Computed values

Formula & Space group & Method & Result \\
\hline
CdAl₄As₄Se & #160 & DFT-r2SCAN & crystal density 4.17 g cm⁻³; signed distance to the hull of all other phases (positive above) 11 meV per atom; crystal binding energy relative to isolated atoms 3.59 eV/atom \\
Zr₃Fe₄Ge₄ & #71 & DFT-r2SCAN & crystal density 7.58 g cm⁻³; signed distance to the hull of all other phases (positive above) 36 meV per atom; crystal binding energy relative to isolated atoms 5.14 eV/atom; D(E_F) 0.49 per eV per atom \\
Ba5V3O12F & P63/m & r²SCAN+rVV10 & crystal density 4.77 g cm⁻³; signed distance to the hull of all other phases (positive above) 11 meV per atom; crystal binding energy relative to isolated atoms 6.17 eV/atom \\
In₂AlAs₃ & #119 & DFT-r2SCAN & crystal density 5.04 g cm⁻³; signed distance to the hull of all other phases (positive above) 15 meV per atom; crystal binding energy relative to isolated atoms 3.29 eV/atom \\